Calculated properties

Zr2N2S (P-3m1) / G₀W₀@r²SCAN, with spin-orbit coupling where it matters, averaged at 300 K, over all directions / average electron effective mass (G0W0): 0.41 m₀